crystal; space group; theory; result
Rh4CuGa3; Pmmm; r²SCAN; absorptive part ε2 of the interband dielectric function averaged from 800 to 2500 nm 28
ZrTi2Mn; Immm; r²SCAN; "average partial charge on zirconium by Bader partitioning 0.82 e; average partial charge on titanium by Bader partitioning 0.56 e; average partial charge on manganese by Bader partitioning -1.94 e"
UBe2CsF8; R32; r2SCAN+U; magnetic moment at the U site 2.48 μB
Sn4Al3MgBa2; P-4m2; r²SCAN; mean atomic volume 28.0 Å³ per atom